Computed values

Within DFT-PBEsol, the Fe_Ga defect in monoclinic Ga₂O₃ (octahedral Ga site, neutral, 5 unpaired electrons) is found to have a Fe–O distance to the 2 nearest O neighbors of 1.94 Å, a spring constant along the Fe–O axis for each of the 2 nearest O atoms of 6.4 eV/Å², a separation between iron and its 3rd closest neighbouring oxygen atom of 1.95 Å, a spring constant for stretching between iron and the 3rd closest oxygen atom of 5.6 eV/Å², a distance between Fe and its 4th closest O neighbour of 2.07 Å and a bond-stretching force constant k between Fe and its 4th closest O atom of 2.7 eV/Å². A Zn atom (neighbours O at 1.88, 1.93, 1.98 and 2.32 Å; nearest metal In at 2.80 Å; 4.78 Å from the defect) at an O vacancy holding one H (charge 0; as H on metal; the missing O was bonded to 2 In and 2 Zn; nearest metals Zn at 1.7 Å, Zn at 1.7 Å, In at 2.7 Å, Ga at 3.0 Å and In at 3.2 Å) in amorphous InGaZnO₄ quenched at 270 K/ps was studied in HSE06 on r²SCAN geometries (remark: not checked against measurements; a learned potential made the glass; the structure isn't a minimum in HSE06; it may ionize in a larger cell; the isotropic part lacks core polarization; this form is never the stable one in HSE06), where its ⁶⁷Zn isotropic hf coupling equals 4.0 MHz, its smallest-magnitude ⁶⁷Zn A-tensor principal component equals 0.4 MHz, its ⁶⁷Zn hyperfine principal value (intermediate in magnitude) equals -4.3 MHz and its ⁶⁷Zn hyperfine coupling Azz (largest-magnitude principal value) equals 15.7 MHz.